Calculated properties

Q: What does r2SCAN+rVV10 give for monoclinic Ba6 Br3 N1 Pt2 (space group C2/m, #12)?
A: The mean Bader basin volume V$_{Bader}$ of Ba is 28.6 Å³, the mean Bader basin volume V$_{Bader}$ of Pt is 39.9 Å³, the mean Bader basin volume V$_{Bader}$ of N is 21.4 Å³ and the mean Bader basin volume V$_{Bader}$ of Br is 41.1 Å³.

Task: estimate the r2SCAN result for Li3LaY2Se6 (space group C2/m).
Answer: mean Bader basin volume V$_{Bader}$ of Li 4.2 Å³, mean Bader basin volume V$_{Bader}$ of La 21.4 Å³, mean Bader basin volume V$_{Bader}$ of Y 15.1 Å³ and mean Bader basin volume V$_{Bader}$ of Se 37.7 Å³

Q: What does r2SCAN+rVV10 give for rock-salt barium monoselenide?
A: The mean Bader basin volume V$_{Bader}$ of Ba is 28.5 Å³ and the mean Bader basin volume V$_{Bader}$ of Se is 43.6 Å³.

Q: What does r2SCAN give for orthorhombic Al2 Cu5 Ga1 Zn1 (space group Cmc2$_{1}$, #36)?
A: The mean Bader basin volume V$_{Bader}$ of Cu is 14.8 Å³, the mean Bader basin volume V$_{Bader}$ of Zn is 13.3 Å³, the mean Bader basin volume V$_{Bader}$ of Ga is 15.5 Å³ and the mean Bader basin volume V$_{Bader}$ of Al is 9.1 Å³.

Q: What does r2SCAN+rVV10 give for monoclinic C$_{4}$H$_{14}$CdCl$_{4}$N$_{2}$ (space group P2$_{1}$/c, #14)?
A: The mean Bader basin volume V$_{Bader}$ of N is 12.7 Å³, the mean Bader basin volume V$_{Bader}$ of H is 4.7 Å³, the mean Bader basin volume V$_{Bader}$ of Cd is 15.9 Å³, the mean Bader basin volume V$_{Bader}$ of C is 8.1 Å³ and the mean Bader basin volume V$_{Bader}$ of Cl is 30.7 Å³.

Q: What does r2SCAN+U give for MnSnF6 (space group Fm-3m)?
A: The mean Bader basin volume V$_{Bader}$ of Mn is 9.9 Å³, the mean Bader basin volume V$_{Bader}$ of Sn is 9.3 Å³ and the mean Bader basin volume V$_{Bader}$ of F is 16.6 Å³.

Task: estimate the r2SCAN result for cubic Ag1 Cu1 In1 Pt1 (space group F-43m, #216).
Answer: mean Bader basin volume V$_{Bader}$ of Pt 20.9 Å³, mean Bader basin volume V$_{Bader}$ of Cu 12.3 Å³, mean Bader basin volume V$_{Bader}$ of Ag 16.4 Å³ and mean Bader basin volume V$_{Bader}$ of In 14.9 Å³

Task: estimate the r2SCAN result for CaZr2Ni9 (space group R-3m).
Answer: mean Bader basin volume V$_{Bader}$ of Ca 11.9 Å³, mean Bader basin volume V$_{Bader}$ of Zr 13.8 Å³ and mean Bader basin volume V$_{Bader}$ of Ni 13.5 Å³

Q: What does r2SCAN+rVV10 give for rhombohedral Ga1 Pd1 Sr2 (space group R3m, #160)?
A: The mean Bader basin volume V$_{Bader}$ of Sr is 34.3 Å³, the mean Bader basin volume V$_{Bader}$ of Pd is 33.3 Å³ and the mean Bader basin volume V$_{Bader}$ of Ga is 31.3 Å³.

Q: What does r2SCAN give for tetragonal As1 Cu1 F1 La1 (space group P4/nmm, #129)?
A: The mean Bader basin volume V$_{Bader}$ of La is 19.7 Å³, the mean Bader basin volume V$_{Bader}$ of Cu is 13.3 Å³, the mean Bader basin volume V$_{Bader}$ of As is 24.1 Å³ and the mean Bader basin volume V$_{Bader}$ of F is 12.7 Å³.

Task: estimate the r2SCAN result for hexagonal Al3 Pt1 Si2 Y3 (space group P-62m, #189).
Answer: mean Bader basin volume V$_{Bader}$ of Y 15.5 Å³, mean Bader basin volume V$_{Bader}$ of Pt 35.8 Å³, mean Bader basin volume V$_{Bader}$ of Al 10.7 Å³ and mean Bader basin volume V$_{Bader}$ of Si 29.9 Å³

Task: estimate the r2SCAN+rVV10 result for monoclinic tin(II) fluoroborate (space group C2/m, #12).
Answer: mean Bader basin volume V$_{Bader}$ of Sn 18.5 Å³, mean Bader basin volume V$_{Bader}$ of B 1.0 Å³ and mean Bader basin volume V$_{Bader}$ of F 13.3 Å³